Simulation summary

## Y3Rh2Cu (space group P-3m1), (0001) surface
RPBE results
RPBE-calculated oxygen adsorption energy ΔE_O*: -2.42 eV

## F4̄3m CdS(110)/F4̄3m InP(110) interface
r2SCAN+rVV10 results
work of interfacial separation: 1.39 J m⁻²
minimum distance across the interface d_min: 2.52 angstrom
interface dipole potential step ΔV: 0.196 eV

## Fm3̄m Na₂O(110)/Ia3̄ AgSbF₆(110) interface
r2SCAN+rVV10 results
work of interfacial separation: 1.54 J m⁻²
minimum distance across the interface d_min: 1.86 angstrom
interface dipole potential step ΔV: -2.30 eV

## Mo1 Ti1 (001) (space group Cmmm)
r²SCAN results
surface energy: 2.56 J m⁻²

## Pn3̄m Cu₂O(110) covered by Cmcm VB(010)
r2SCAN+rVV10 with HSE06 band edges results
remark: this method failed a lab check: a barrier's change between two metals on one substrate
electron Schottky barrier: 0.446 eV
hole Schottky barrier: 1.51 eV

## vertical LaOBr/GaS heterostructure of monolayers
HSE06 with r2SCAN's spin-orbit shift results
theoretical bandgap of GaS: 3.30 eV
theoretical bandgap of LaOBr: 5.54 eV

## Cr1 Ni8 (space group I4/mmm)
r2SCAN+rVV10 results
V/N: 10.6 Å^3/atom

## Pbam Bi2Al4O9(100) on I-42d CuAlS2(101), fit 2
r2SCAN+rVV10 with HSE06 band edges results
VBM of Bi₂Al₄O₉ relative to CuAlS₂: -1.49 eV
CBM of Bi₂Al₄O₉ relative to CuAlS₂: -0.765 eV

## Fm3̄m Cu(111)/P6₃/m Sr₃GaN₃(0001) interface
r2SCAN+rVV10 results
remark: this method failed a lab check: work of separation
work of interfacial separation: 1.35 J m⁻²

## P4/nmm CaHBr(001)/C2/c Bi₂Ti₄O₁₁(100) heterojunction
r2SCAN+rVV10 with HSE06 band edges results
VBM of CaHBr relative to Bi₂Ti₄O₁₁: -0.628 eV
CBM of CaHBr relative to Bi₂Ti₄O₁₁: 0.970 eV

## Pm3̄m CoGa(111)/P6₃/mmc BN(0001) interface
r2SCAN+rVV10 results
remark: this method failed a lab check: work of separation
work of interfacial separation: 0.587 J m⁻²

## vertical GeBi₂Te₄/In2Se3-down heterostructure of monolayers
HSE06 with r2SCAN's spin-orbit shift results
theoretical bandgap of In₂Se₃-down: 1.50 eV

## P6₃/mmc Cr₂AlC(0001)/P6₃mc CdS(0001)B interface, fit 2
r2SCAN+rVV10 results
remark: this method failed a lab check: work of separation
work of interfacial separation: 3.36 J m⁻²

## AlAs/GaAs heterojunction grown on GaAs(001)
HSE06 with spin–orbit coupling results
CBM of GaAs relative to AlAs: -0.0799 eV
VBM of AlAs relative to GaAs: -0.587 eV
theoretical bandgap of AlAs: 1.97 eV
theoretical bandgap of GaAs: 1.30 eV
expt.: the interface of GaAs with AlAs: conduction band offset 0.29 eV (AlAs's edge is the higher, 300 K), valence band offset 0.44 eV (in size, photoemission)

## Pmc2₁ ScAlN₂(110) [wurtzite (10-10)]/I4̄3m Li₃NbO₄(110) heterojunction
r2SCAN+rVV10 with HSE06 band edges results
VBM of ScAlN₂ relative to Li₃NbO₄: 2.36 eV
CBM of ScAlN₂ relative to Li₃NbO₄: 1.08 eV

## Fm3̄m NbC(100)/P2/c ScTaO₄(010) interface
r2SCAN+rVV10 results
minimum distance across the interface d_min: 2.23 angstrom
interface dipole potential step ΔV: 0.347 eV

## P3̄m1 Ge₂As₂Te₅(0001)/P3̄m1 La₂O₂S(0001) interface
r2SCAN+rVV10 results
work of interfacial separation: 0.410 J m⁻²
minimum distance across the interface d_min: 3.55 angstrom
interface dipole potential step ΔV: 0.103 eV

## Fm-3m HfN(100) on Pm-3m ZrRu(100), fit 3
r2SCAN+rVV10 results
work of interfacial separation: 3.47 J m⁻²
minimum distance across the interface d_min: 2.17 angstrom
contact potential difference (CPD): -1.82 eV

## ZrC(100)–ML MoTe₂ interface
r2SCAN+rVV10 with HSE06 band edges results
remark: this method failed a lab check: a barrier's change between two contacts, against spectra
electron Schottky barrier: 0.347 eV
hole Schottky barrier: 1.03 eV

## ScZr on top of a-HfO₂
r2SCAN with HSE06 band edges results
remark: a learned potential made the glass; doubtful
hole Schottky barrier: 4.47 eV

## RuAl(110)/TiC(001) interface
r2SCAN+rVV10 results
work of separation (WoS): 3.36 J m⁻²
interfacial work of adhesion (bounded above by 2γ of the metal): 3.36 J m⁻²
wetting angle θ: 76.0 deg
equilibrium interfacial distance d0: 1.65 angstrom

## Fd3̄m HfW₂(100)/P6₃mc GaN(112̄0) interface
r2SCAN+rVV10 results
remark: this method failed a lab check: work of separation
work of interfacial separation: 3.68 J m⁻²

## F4̄3m InAs(110)/R3m GeTe(112̄0) interface, fit 2
r2SCAN+rVV10 results
work of interfacial separation: 0.557 J m⁻²
minimum distance across the interface d_min: 2.61 angstrom
interface dipole potential step ΔV: -0.205 eV

## C2/c PrNbO₄(221̄)/R3̄m RbTmS₂(0001) interface
r2SCAN+rVV10 results
work of interfacial separation: 0.220 J m⁻²
minimum distance across the interface d_min: 2.99 angstrom
interface dipole potential step ΔV: 1.31 eV